PBE with harmonic solubility and trapping predicts that hydrogen in rhodium with 8000 ppm of copper at +0.7 GPa and 145°C (remark: positive pressure is hydrostatic tension) has a log10 of the apparent Sieverts' constant in mol/(m³ Pa^½) of -2.77.
PBE with harmonic solubility and trapping gives H in W containing 100 ppm Hf at 315 °C a log10 of the apparent Sieverts' constant in mol/(m³ Pa^½) of -8.85.